Computed values

When InSbTe₂ in #12 (under 1 GPa pressure) is calculated with SCAN0, the computed band gap is 1.2 eV.

We ran DFT-HSE06 on Al₆GaP₇ in #160 and found that its computed band gap is 2.2 eV.